| crystal | symmetry | method | result |
|---|---|---|---|
| Zr5P2S4 | No. 166 | r²SCAN+rVV10 | states at the Fermi level per eV per atom of its element (Zr 4d) 0.54; states at the Fermi level per eV per atom of its element (P 3p) 0.042; states at the Fermi level per eV per atom of its element (S 3p) 0.056 |
| LaRhPdGa2 | No. 129 | DFT-r2SCAN | states at the Fermi level per eV per atom of its element (La 5d) 0.67; states at the Fermi level per eV per atom of its element (La 4f) 0.073; states at the Fermi level per eV per atom of its element (Rh 4d) 0.22; states at the Fermi level per eV per atom of its element (Pd 4d) 0.19; states at the Fermi level per eV per atom of its element (Ga 4s) 0.038; states at the Fermi level per eV per atom of its element (Ga 4p) 0.41 |
| NbAu4Zn | No. 123 | DFT-r2SCAN | states at the Fermi level per eV per atom of its element (Nb 4d) 1.29; states at the Fermi level per eV per atom of its element (Au 5d) 0.11; states at the Fermi level per eV per atom of its element (Zn 3d) 0.005 |
| Ba3Sc2HfO9 | No. 164 | DFT-r2SCAN | states at the Fermi level per eV per atom of its element (Ba 5d) 0.047; states at the Fermi level per eV per atom of its element (Sc 3d) 0.033; states at the Fermi level per eV per atom of its element (Hf 5d) 0.025; states at the Fermi level per eV per atom of its element (O 2p) 0.76 |
| La2RhBi4 | No. 115 | r²SCAN+rVV10 | states at the Fermi level per eV per atom of its element (La 5d) 0.68; states at the Fermi level per eV per atom of its element (La 4f) 0.11; states at the Fermi level per eV per atom of its element (Rh 4d) 1.36; states at the Fermi level per eV per atom of its element (Bi 6s) 0.022; states at the Fermi level per eV per atom of its element (Bi 6p) 0.64 |
| La2InAl2 | P4/mbm | DFT-r2SCAN | states at the Fermi level per eV per atom of its element (La 5d) 1.12; states at the Fermi level per eV per atom of its element (La 4f) 0.10; states at the Fermi level per eV per atom of its element (In 5s) 0.058; states at the Fermi level per eV per atom of its element (In 5p) 0.25; states at the Fermi level per eV per atom of its element (Al 3p) 0.72 |
| Y2PdAgGa4 | No. 38 | DFT-r2SCAN | states at the Fermi level per eV per atom of its element (Y 4d) 0.50; states at the Fermi level per eV per atom of its element (Pd 4d) 0.12; states at the Fermi level per eV per atom of its element (Ag 4d) 0.049; states at the Fermi level per eV per atom of its element (Ga 4s) 0.022; states at the Fermi level per eV per atom of its element (Ga 4p) 0.17 |
| ZnMnTiS4 | No. 74 | DFT-r2SCAN | states at the Fermi level per eV per atom of its element (Zn 3d) 0.008; states at the Fermi level per eV per atom of its element (Mn 3d) 0.37; states at the Fermi level per eV per atom of its element (Ti 3d) 0.76; states at the Fermi level per eV per atom of its element (S 3p) 0.18 |
| La4SnAs2Te | No. 10 | r²SCAN+rVV10 | states at the Fermi level per eV per atom of its element (Te 5s) 0.00; states at the Fermi level per eV per atom of its element (Te 5p) 0.022 |
| Ca2MgCu | No. 63 | DFT-r2SCAN | states at the Fermi level per eV per atom of its element (Ca 3d) 0.78; states at the Fermi level per eV per atom of its element (Cu 3d) 0.062 |
| Ti2MoPt | No. 123 | DFT-r2SCAN | states at the Fermi level per eV per atom of its element (Ti 3d) 0.44; states at the Fermi level per eV per atom of its element (Mo 4d) 0.60; states at the Fermi level per eV per atom of its element (Pt 5d) 0.18 |
| BaSr2CaPt | No. 123 | DFT-r2SCAN | states at the Fermi level per eV per atom of its element (Ba 5d) 0.73; states at the Fermi level per eV per atom of its element (Sr 4d) 0.52; states at the Fermi level per eV per atom of its element (Ca 3d) 0.61; states at the Fermi level per eV per atom of its element (Pt 5d) 0.054 |